## an extra Co atom in amorphous ZrO2, charge +1, Fermi level at mid-gap, mean over cells' lowest sites
DD-PBE0 on r2SCAN geometries results
remark: not checked against measurements; a learned potential made the glass
solution energy (against a free Co atom): -3.67 eV

## O-deficient site (V_O) with added F close to the a-Al2O3/a-SiO2 interface, in the amorphous SiO2, 1.7 Å away from interface 1
HSE06 hybrid DFT results
remark: one site in one model; includes a wider rearrangement of the stack; this method missed its lab check
transition level above valence band of amorphous Al2O3 (+1/-1): 4.67 eV

## gas-phase reaction Hf(CH3)2Cp2 + Si(OH)(OSiH3)3 → Hf(CH3)2Cp(OH) + Si(OSiH3)3(cyclo[CHCHCHCHCH]), second reactant: a molecular model of a lone silanol; surface modeled: silica
ωB97M-V//ωB97X-D3(BJ) results
remark: not checked against measurements
reaction enthalpy at 298 K: 102.6 kJ/mol
Gibbs energy of reaction at 100 °C and 1 bar: 95.5 kJ/mol
Gibbs energy of reaction at 200 °C and 1 bar: 93.2 kJ/mol
Gibbs energy of reaction at 300 °C and 1 bar: 90.7 kJ/mol
Gibbs energy of reaction at 400 °C and 1 bar: 88.1 kJ/mol

## Al on Si's site with added H near the interface of nitrided SiO2 on 4H-SiC(11-20), 4H-SiC side, 2.1 Å from interface no. 1
TASK results
remark: one site in one model; one charge is only metastable; its depth differs with its charge; the same calculation in HSE06 missed its lab check
transition level above valence band of 4H-SiC (0/-2): 3.27 eV